Crystal; Space group; Case; Method; Remark; Result
gas-phase ligand-exchange reaction WH₂(O)F₂ + SiH₄ → WH₃(O)F + SiH₃F; -; -; ωB97M-V//ωB97X-D3(BJ) (ωB97X-V for some structures); not checked against measurements; activation enthalpy at 298 K (from separated reactants, singlet path) 38.8 kJ/mol
non-crystalline In–Ga–Zn oxide with [In]:[Ga]:[Zn] = 1:1:2; -; Ga atom (bonded to 4 O at 1.80 to 1.91 Å), non-defective cell, melt-quench realization 7; LAK on r²SCAN geometries; "such values missed their lab check; a learned potential made the glass; the sign means little, as η is near 1"; quadrupole coupling C_Q of ⁷¹Ga -18.7 MHz
cubic ordered Ga₀.₈₇₅Al₀.₁₂₅As; F4̄3m; Te_As, site 16e of an ordered alloy, 4 Ga neighbours, ⟨d⟩ = 2.46 Å, all Δμ = 0 (elemental references); HSE06 hybrid DFT; not checked against measurements; "formation energy with Fermi level in mid gap 0.38 eV; most stable charge with Fermi level in mid gap 1 e; formation energy with Fermi level at valence band top (charge +1) -0.36 eV"
added nitrogen atom in amorphous Ru₅₀Ta₅₀; -; ensemble average over cells, no zero-point contribution; r2SCAN meta-GGA; "not checked against measurements; a most stable site has a host atom moved to another place, and a lower one may have been missed; for H in metallic glasses such barriers are mostly above the measured ones; a learned potential made the glass"; activation energy of diffusion 1.82 eV
Cl-terminated Si₀.₅Ge₀.₅(100)-(2×1) (one Cl per dimer atom); -; "O atom (in O3Ru; bonded to Ru, and to 2 Si of the surface) of reacted RuO4 (split into O2Ru (on Ge and Si), O (on Ge and Si) and O (on Si)), at a coverage of 0.82/nm²"; r²SCAN+rVV10; "one random arrangement of the alloy; other products may be lower"; "bond length O-Ru 2.22 Å; bond length O-Si (to the surface) 1.69 Å; height above the adsorbate-free surface's top heavy atom -2.0 Å"
reaction CH3OH* → CH3* + OH* on Ru(10-15) precovered with 2.4 Me-amd per nm²; -; 1.69 nm² cell, Me-amd: N,N'-dimethylacetamidinate; harmonic transition-state theory on optB88-vdW//rev-vdW-DF2; the same calculation in rev-vdW-DF2 missed its lab check on clean surfaces' barriers; "log10 of the forward rate constant in s⁻¹ (200 °C) -0.9; log10 of the forward rate constant in s⁻¹ (300 °C) 1.6; log10 of the forward rate constant in s⁻¹ (400 °C) 3.4; log10 of the backward rate constant in s⁻¹ (300 °C, per site at unit coverages) -5.6; log10 of the reaction probability per collision from the gas (300 °C, if the layer doesn't block it) -8.6"
m-phase ZrO₂ (P21/c) containing barium at 6.25% and tantalum at 12.5% of all cations; -; relaxed lattice parameters and positions (zero stress), one Zr₂₆Ta₄Ba₂O₆₄ SQS, no configurational averaging; DFT-LDA; not checked against measurements; "shortest edge of the pseudocubic cell 5.124 Å; middle edge of the pseudocubic cell 5.199 Å; longest edge of the pseudocubic cell 5.244 Å"
amorphous InGaZnO4 of low density (5.53 g/cm³); -; "O atom (neighbours Ga at 1.82 Å (which has 4 O), In at 2.04 Å (5 O), In at 2.26 Å (4 O); 3.21 Å from the defect) at an O vacancy (charge 0; the missing O was bonded to 2 In and 1 Ga; nearest metals In at 1.9 Å, In at 2.0 Å, Ga at 2.9 Å, Zn at 3.9 Å and Zn at 4.0 Å)"; LAK with a full core hole on r²SCAN geometries; "such values missed their lab check; a learned potential made the glass"; "shift of the onset of the O K-edge absorption (relative to the same atom without the defect) -0.25 eV; shift of the centroid of the O K-edge absorption (relative to the same atom without the defect) -0.04 eV"
monoclinic HfO2; P21/c; In on Hf's site next to Ta on Hf's site, in its lowest form at each charge; HSE06 hybrid DFT; not checked against measurements; "relaxation volume (charge +1, Fermi level at the valence band top) 0.1 Å³; relaxation volume (charge +1, Fermi level at the conduction band bottom) 0.2 Å³"
non-crystalline In–Ga–Zn oxide with [In]:[Ga]:[Zn] = 1:1:4; -; "O atom (bonded to 4 Zn; 2.49 Å from the defect) at an O vacancy with one H 2.1 Å away (charge -1; as H on metal; the missing O was bonded to 1 Ga and 2 Zn; the metals nearest to the vacant site are Ga at 1.5 Å, Zn at 1.6 Å, Zn at 1.9 Å, Ga at 3.3 Å and Zn at 3.4 Å)"; r2SCAN meta-GGA; "such values missed their lab check; a learned potential made the glass; it may ionize in a larger cell; metals trap two of the electrons, and in HSE06 such forms are almost never as stable as charge +1; the sign means little, as η is near 1"; "quadrupole coupling C_Q of ¹⁷O -2.12 MHz; field-gradient asymmetry η 0.94"
Si vacancy near the interface of nitrided SiO₂ on the polar faces of 4H-SiC; -; 3.2 Å into the 4H-SiC from interface 1, the Si face, (0001), of 4H-SiC against nitrided SiO2, at a site bonded to 4 C; r2SCAN meta-GGA; "one site in one model; shallow levels aren't counted; the defect moves or rebonds away from this site; its rebonding leaves an atom further out short of a bond"; "stable charge with the Fermi level at the VBM of 4H-SiC 2 e; stable charge with the Fermi level at the CBM of 4H-SiC -3 e"
ZrHCl₃* → ZrCl₃* + H* step on Al-terminated D0₂₃-ZrAl₃(110); -; -; rev-vdW-DF2; -; "Zr-H distance in the transition state (breaking bond) 2.72 Å; magnitude of the transition state's imaginary frequency (rigid slab) 270 cm-1; net Bader charge on the adsorbate in the transition state -1.25 e; zero-point correction to the forward barrier -0.05 eV"